Calculated properties

| Compound | Case | Theory | Remark | Result |
|---|---|---|---|---|
| bare WC(0001), ending in W | ordered monolayer of the phosphonic acid C12H27O3P (R-PO(OH)2 → RPO3H* + ½ H2, R = dodecyl), 4.55 molecules per nm², 1 per cell | r2SCAN+rVV10 on rev-vdW-DF2 geometries | not checked against measurements | reaction energy per molecule (from the uncoated surface and the gas, negative if favourable) -3.96 eV; work function of the uncoated surface 5.15 eV |
| pristine Au(111) | ordered monolayer of the phosphonic acid C11H26NO3P (R-PO(OH)2 → RPO3H* + ½ H2, R = 11-aminoundecyl), Γ = 3.43 molecules nm⁻², 1/cell | BEEF-vdW on rev-vdW-DF2 geometries | not checked against measurements; without the herringbone reconstruction | reaction energy per molecule (from the uncoated surface and the gas, negative if favourable) -0.79 eV; work function of the uncoated surface 5.35 eV |
| adsorbate-free rutile-type SnO$_{2}$(110) | ordered monolayer of the phosphonic acid C6H2F5O3P (R-PO(OH)2 → RPO3H* + H*, R = pentafluorophenyl, H* on a surface anion), Γ = 3.11 molecules nm⁻², 2/cell | r2SCAN+rVV10 on rev-vdW-DF2 geometries | not checked against measurements; sensitive to the slab's thickness; protons moved, so the layer isn't quite the equation's product | reaction energy per molecule (from the uncoated surface and the gas, negative if favourable) -4.01 eV |
| 4H-SiC(0001), with one OH on each top Si atom | ordered monolayer of the silanetriol C12H12O3Si (O-H* + R-Si(OH)3 → O-Si(OH)2R* + H2O, R = biphenyl-4-yl), 4.07 molecules per nm², 2 per cell | r2SCAN+rVV10 on rev-vdW-DF2 geometries | not checked against measurements; on the hexagonally stacked one of this polytype's two terraces; the silanes aren't cross-linked | reaction energy per molecule (from the uncoated surface and the gas, negative if favourable) -0.82 eV |
| pristine Ta(110) | ordered monolayer of the sulfonic acid C6H6O3S (R-SO3H → RSO3* + ½ H2, R = phenyl), Γ = 3.72 molecules nm⁻², 2/cell | r2SCAN+rVV10 on rev-vdW-DF2 geometries | not checked against measurements; a ring has leant over, and binds through its carbons | reaction energy per molecule (from the uncoated surface and the gas, negative if favourable) -4.03 eV |
| pristine NiAl(110) | ordered monolayer of the phosphonic acid C11H26NO3P (R-PO(OH)2 → RPO3H* + ½ H2, R = 11-aminoundecyl), Γ = 4.33 molecules nm⁻², 1/cell | BEEF-vdW on rev-vdW-DF2 geometries | not checked against measurements | reaction energy per molecule (from the uncoated surface and the gas, negative if favourable) -2.89 eV; work function of the uncoated surface 4.93 eV |
| bare GaN(10-10) | ordered monolayer of the sulfonic acid C18H38O3S (R-SO3H → RSO3* + H*, R = octadecyl, H* on a surface anion), 3.04 molecules per nm², 1 per cell | optB88-vdW on rev-vdW-DF2 geometries | not checked against measurements | reaction energy per molecule (from the uncoated surface and the gas, negative if favourable) -5.90 eV |
| pristine RuAl(110) | ordered monolayer of the thiol C8H18S (R-SH → RS* + ½ H2, R = octyl), Γ = 5.32 molecules nm⁻², 2/cell | optB88-vdW on rev-vdW-DF2 geometries | not checked against measurements; r2SCAN+rVV10's magnetism here may be an artefact | reaction energy per molecule (from the uncoated surface and the gas, negative if favourable) -2.77 eV |